According to optB86b-vdW on r2SCAN geometries, dissolved Cu in tantalum disilicide in P6222 (element-rich limits at μi = μi(pure element) or where a vacancy formation energy reaches zero, other compounds neglected) (remark: the same calculation in r2SCAN missed its lab check) has a Q (V_Si mechanism, equilibrium, Ta-rich, from the most stable site) of 2.39 eV and a Si-rich equilibrium activation enthalpy of diffusion via V_Si, with its most stable site as the zero of energy of 3.07 eV.
According to r2SCAN + T-matrix and Boltzmann transport, a titanium-on-zinc substitution in zincite (zinc monoxide) (charge state +2, free-carrier scattering neglected, defect concentration 1 × 10²⁰ cm⁻³, T = 300 K, RTA) (remark: this method missed its lab check on dopants that give free carriers; the defect's scattering is probably a little low) has a frequency up to which the spectral thermal conductivity integrates to 50% of κ_lat of 1.9 THz and a phonon mean free path at 50% cumulative thermal conductivity of 120 nm.
At the ωB97M-V/C-PCM//B3LYP-D4 level, the aqueous cleavage of the Ge-Ge bond of Ge(SiH3)2(OH)-GeH3 (a cluster model of SiGe) by F⁻ (3 further explicit waters, etchant at 1 mol/L, direct path with no adduct) (remark: this method missed its lab check; the change with temperature is unreliable; ωB97M-V's barriers for Ge and SiGe are far above those from measured etch rates) shows a log10 of the reaction rate per bond in 1/s from the Eyring equation at 80 °C with 1 M etchant of -6.2.
According to r2SCAN+rVV10 with PBEsol's Born charges and ε∞, perovskite PrAlO3 (stress-free, space group R-3c, pseudocubic axes a ≤ b ≤ c, single domain at 0 K and fixed strain) (remark: not checked against measurements) has an effective k value along c over ±1 MV/cm of 23.2, an induced polarisation along the c axis at 1 MV/cm of 1.97 μC/cm² and an energy stored per unit volume in a 1 MV/cm field parallel to c of 0.99 J/cm³.
According to r2SCAN+rVV10, a vacuum-separated Hf0.5Zr0.5O2 (110) slab containing 8 cation planes and constructed from the non-centrosymmetric orthorhombic structure (space group Pca2_1) (clean slab, biaxial strain of -1.5%, polar axis along c, alternating Hf/Zr layers) (remark: not checked against measurements) has an interlayer spacing between cation layers 1 and 2 (numbered from the surface, averaged over both faces) of 1.345 Å, an interlayer spacing between cation layers 2 and 3 (numbered from the surface, averaged over both faces) of 2.216 Å, an interlayer spacing between cation layers 3 and 4 (numbered from the surface, averaged over both faces) of 1.528 Å and an interlayer spacing between cation layers 4 and 5 (numbered from the surface, averaged over both faces) of 2.124 Å.
At the optB88-vdW//rev-vdW-DF2 level, Hf2Al3 in Fdd2 shows an E_form of -0.4 eV/atom.
According to r2SCAN+rVV10, the reaction RuO4 → RuO3* + O* (dissociative adsorption) on bare Cu(111) surface (periodic surface cell, 0.88 nm²) (remark: not checked against measurements) has an adsorption energy before reaction (negative if bound) of -3.62 eV and a reaction energy relative to the separated reactants, product at the best site found of -3.25 eV.
At the ωB97X-D3(BJ) level, gaseous BMeF2 (name: difluoro(methyl)borane) shows a B–C distance of 1.562 Å, a r(B-F) (center to ligand) of 1.330 Å, a minimum bond angle θ(C–B–F) of 122 deg, a max. bond angle C-B-F of 123 deg and an angle subtended at B by two F atoms of 116 deg.
According to optB88-vdW//rev-vdW-DF2, HMe-amd adsorbed on Al/Rh-terminated RhAl(110) (HMe-amd: N,N'-dimethylacetamidine) (remark: the same calculation in rev-vdW-DF2 missed its lab check) has an adsorption energy ΔE_ads (exothermic negative) of -1.43 eV and a formation energy relative to CH4(g), NH3(g) and H2(g) of 3.06 eV.
At the rev-vdW-DF2 level, EtNH2 adsorbed on bare Mo(110) (coverage 0.89 per nm², intact) (remark: the same calculation in r2SCAN+rVV10 missed its lab check) shows an adsorbate binding energy Eb (more negative = stronger binding) of -1.34 eV.
According to rev-vdW-DF2, Ru(C2H5)Cl(CO)3(ads) on RuAl(100) with Al termination (remark: some starts fell apart, so it may be short-lived) has a minimum bond length from adsorbed-species ruthenium to surface aluminum of 2.68 Å, a minimum bond length from adsorbed-species carbon to surface aluminum of 2.15 Å, a minimum bond length from adsorbed-species chlorine to surface aluminum of 2.27 Å, a longest Ru–C bond in the adsorbed species of 2.21 Å, a C–C bond length in the adsorbate of 1.51 Å and a longest C–O bond in the adsorbed species of 1.18 Å.
According to HSE06 ΔSCF, an O atom (bonded to 2 Si at 1.63 to 1.66 Å with an angle of 130°; 3.4 Å from the defect's centre; 0.8 Å into the amorphous SiO2 from the interface) at a Si dangling bond (backed by three Si) (charge 0; spin moment 1 μB; 0.9 Å into the Si from the interface) in a stack of Si(001) with an overlayer of SiO2 (model 3) (remark: atoms' shifts narrowly missed their lab check; one small model of the interface; the mean of any spin-split line) has a defect-induced shift in the O 1s binding energy of the same atom of 0.00 eV.
According to rev-vdW-DF2//r2SCAN+rVV10, the etch step (*O)SiF3 + CHF3(g) → *OCHF2 + SiF4(g) (CHF3 breaking the last Si-O back bond; once the site has reacted with 2 HF) on α-cristobalite SiO2(101) surface with a coverage of 4.9 F/nm² (supercell cross-section 1.63 nm²) (remark: r2SCAN+rVV10 missed its lab check on barriers) has a forward barrier from the adsorbed state of 2.42 eV, a transition state energy ETS referenced to the free reactants of 2.26 eV, a reverse barrier height measured from the adsorbed product state of 2.49 eV and an effective barrier (largest energy rise from an earlier to a later state along the pathway, including desorption) of 2.42 eV.
At the r2SCAN+rVV10 level, a gain peak (mostly the bend of NH bonded to two Si) in the infrared difference spectrum (after less before, reacting groups only, field normal to the surface, 20 cm-1 line width) of the step N-H* + SiMe3Cl → N-SiMe2Cl* + CH4 on β-Si3N4(0001) with 6.0 NH2/nm² and 6.0 NH/nm² (supercell cross-section 1.5 nm²) (remark: such values missed their lab check in r2SCAN+rVV10; the product may have lower forms) shows a vibrational frequency in the harmonic approximation of 1288 cm-1.
According to CCSD(T)//ωB97X-D3(BJ), the gas-phase dissociative electron attachment e⁻ + ZnMe(NMe2) → ZnMe⁻ + NMe2 (remark: not checked against measurements) has a thermochemical reaction threshold ΔE(0 K) of 2.34 eV.
According to DFT-HSE06, an O vacancy holding one H (charge 0; as H on metal; the missing O was bonded to 1 In, 1 Ga and 2 Zn; nearest metals Ga at 1.9 Å, Zn at 2.4 Å, Zn at 2.5 Å, In at 2.9 Å and Ga at 3.4 Å) in amorphous phase of InGaZnO4 (270 K/ps quench) (remark: not checked against measurements; a learned potential made the glass) has an energy above the average of the two neighbouring charge states (positive values indicate a form that is never stable) of 0.45 eV.